Computed values

HSE06 predicts that HgAgNaGeSSe3 (space group P1) (+2% biaxial strain parallel to (010)) has a softest optical mode frequency at q = 0 (negative if unstable) of 27.65 cm-1.

r²SCAN gives Bi2SrO6 (space group P-31m) (external pressure of 9 GPa) a softest optical mode frequency at q = 0 (negative if unstable) of 73.40 cm-1, an average high-frequency dielectric constant of 4.127, a n_avg (long-wavelength limit, mean over directions) of 2.031 and a linear birefringence (e-ray index minus o-ray index) of -0.272.

GAM predicts that GaIn3N2As2 (space group Cm) has a softest optical mode frequency at q = 0 (negative if unstable) of 53.72 cm-1.

r²SCAN gives HgAlTlSnBr4 (space group Cm) a softest optical mode frequency at q = 0 (negative if unstable) of -30.06 cm-1.

HISS gives ZnSrSi (space group P6_3/mmc) a softest optical mode frequency at q = 0 (negative if unstable) of 91.77 cm-1.

MACE-MPA-0 (machine-learned potential) gives CaLaIrCu (space group Amm2) a softest optical mode frequency at q = 0 (negative if unstable) of 66.51 cm-1.

PBEsol predicts that ZnCoLa (space group P-6m2) (using the LaIrZn cell parameters) has a softest optical mode frequency at q = 0 (negative if unstable) of 84.75 cm-1.

r²SCAN predicts that Heusler Ru2VSi (remark: not the ground state) has a softest optical mode frequency at q = 0 (negative if unstable) of 257.8 cm-1.

r2SCAN+rVV10 predicts that Ge2As2Te5 (space group P-3m1) has a softest optical mode frequency at q = 0 (negative if unstable) of -75.01 cm-1.

HSE06 gives TaRuNiCu (space group Pmmm) (-2.4% biaxial strain in the (001) plane) a softest optical mode frequency at q = 0 (negative if unstable) of 124.8 cm-1.

MACE-MPA-0 (machine-learned potential) predicts that HgZnCuBS4 (space group I-4) has a softest optical mode frequency at q = 0 (negative if unstable) of 43.25 cm-1.

MACE-MPA-0+D3(BJ) (machine-learned potential) predicts that CuKCs4O2S (space group P4/mmm) has a softest optical mode frequency at q = 0 (negative if unstable) of 11.97 cm-1.